DFT results

We ran SCAN on cubic BiScH6 [Fm-3m] and found that its hole effective mass (harmonic mean over directions) is 0.483 m_0. When monoclinic Li5TaO5 [C2/m] (+0.8% uniaxial strain along [100]) is calculated with optB88-vdW (remark: doubtful), the hole effective mass (harmonic mean over directions) is 1.886 m_0. We ran PBEsol+D3(BJ) on monoclinic GeSi2N4 [Cc] (-1% biaxial strain in the (001) plane) (remark: doubtful) and found that its hole effective mass (harmonic mean over directions) is 1.281 m_0. We ran PBEsol+U on rhombohedral Pb2TiSnO6 [R3m] (on the lattice of Pb2ZrSnO6) (remark: doubtful) and found that its hole effective mass (harmonic mean over directions) is 1.720 m_0. We ran mBJ on rhombohedral mercury titanate [R-3c] and found that its hole effective mass (harmonic mean over directions) is 4.629 m_0. When ScAlN2 [Cm] (-3% uniaxial strain along [001]) is calculated with LAK, the hole effective mass (harmonic mean over directions) is 0.818 m_0. When orthorhombic RbPbIClBr [Pmmm] is calculated with LDA, the hole effective mass (harmonic mean over directions) is 0.095 m_0, the G_VRH is 8.95 GPa and the VRH Young's modulus is 24.38 GPa. When monoclinic Ga3AlP3As [Cm] is calculated with LDA, the hole effective mass (harmonic mean over directions) is 0.209 m_0. We ran PBEsol+D3(BJ) on trigonal SnGeSi2O8 [P3] (at 2 GPa) (remark: doubtful) and found that its hole effective mass (harmonic mean over directions) is 2.299 m_0. We ran PBE on monoclinic ordered In0.25Sc0.75N [C2/m] and found that its hole effective mass (harmonic mean over directions) is 0.580 m_0. We ran r²SCAN on trigonal ordered InSe0.75S0.25 [P3m1] and found that its hole effective mass (harmonic mean over directions) is 0.219 m_0. We ran r2SCAN+rVV10 on rhombohedral lithium bismuthate [R-3c] (remark: doubtful) and found that its hole effective mass (harmonic mean over directions) is 2.637 m_0. When tetragonal calcium dioxide [I4/mmm] is calculated with TPSS (remark: doubtful), the hole effective mass (harmonic mean over directions) is 1.952 m_0. We ran PBEsol on tetragonal lead titanium oxide (-1.6% uniaxial strain along [110]) and found that its hole effective mass (harmonic mean over directions) is 0.476 m_0, its elastic strain energy is 1.095 meV per atom and its σ (uniaxial, tension positive) is -2.015 GPa. When rhombohedral silver aluminum oxide [R-3m] is calculated with LDA (remark: doubtful), the hole effective mass (harmonic mean over directions) is 1.269 m_0. We ran r²SCAN on monoclinic Ta2NbVO10 [Pm] (-1.6% biaxial strain in the (001) plane) and found that its hole effective mass (harmonic mean over directions) is 2.551 m_0, its elastic strain energy is 6.446 meV per atom and its mean in-plane stress σ_∥ (positive = tensile) is -4.785 GPa.